| formula | method | R(Sb-C_LG) in the reactant, LG = leaving group [Å] | total Wiberg-Mayer bond order to the dissociating ligand | k$_{rel}$ (relaxed force constant) of the bond undergoing dissociation [N/m] | Bader charge of the leaving ligand in the reactant [e] | bond snapping energy (electronic, unrelaxed fragments) [kJ/mol] |
|---|---|---|---|---|---|---|
| the gas-phase reaction Sb(nPr)3 → Sb(nPr)2 + nPr | PBE0-D3(BJ) | 2.172 | 0.93 | 195 | -0.34 | 280 |